We ran r²SCAN on Ca2Be3N3F [Cmce] (temperature: 300, grain: 20) and found that its lattice thermal conductivity in its best direction at 300 K by the Boltzmann equation in r2SCAN is 10.17 W/(m K), its mean lattice thermal conductivity with one isotope of each element at 300 K by the Boltzmann equation in r2SCAN is 7.74 W/(m K), its share of the heat-carrying phonons' scattering that is by four-phonon collisions at 300 K by the Boltzmann equation in r2SCAN is 12.5 %, its free path beyond which half of the heat is carried at 300 K by the Boltzmann equation in r2SCAN is 8.8 nm, its lattice thermal conductivity along a at 300 K by the Boltzmann equation in r2SCAN is 2.98 W/(m K) and its lattice thermal conductivity along b at 300 K by the Boltzmann equation in r2SCAN is 10.17 W/(m K).